First-principles data

| crystal | system | theory | remark | base-10 logarithm of the equilibrium constant at 25 °C | standard Gibbs free energy of reaction at 25 °C [kJ/mol] |
|---|---|---|---|---|---|
| conversion of [CrO2(OH)2] to [CrO2(C6H7O7)(OH)] in water with uptake of C6H8O7 and release of H2O | ligand, in any protonation state: citrate | ωB97M-V/SMD//B3LYP-D4 with no outer waters | not checked against measurements, and ωB97M-V/SMD's mean absolute error on binding constants is 9.3 log units | -3.5 | 20.1 |